formula	symmetry	method	largest on-site spin moment [μ_B]
Gd2NBr3	P-1	PBE+U	6.860